DFT results

HSE06 hybrid DFT run on antiperovskite Mn4N (space group Pm-3m), +0.5% uniaxial strain along [001] (remark: without LO-TO splitting) finished: highest-frequency Γ mode without LO–TO splitting = 558 cm-1